Simulation summary

A15 trimolybdenum silicide (Pm3̄n), Pd(Si), 12.5% Pd substitution; r2SCAN; density of states within about 0.4 eV of the Fermi level 0.462 states/eV per atom
Sc₂V₃O₈ (C2/m); r2SCAN; density of states within about 0.4 eV of the Fermi level 0.240 states/eV per atom; spin polarisation near the Fermi level 99.57 %; largest spin moment on one atom 1.662 μB
CaRu₆P₄ (P6̄m2); HISS; density of states within about 0.4 eV of the Fermi level 0.314 states/eV per atom
NbWRuCo5 (Pmm2); TM; density of states within about 0.4 eV of the Fermi level 0.861 states/eV per atom